DFT results

1. YCo6Ge6 [Immm, No. 71]: r2SCAN V/N 13.3 Å3/atom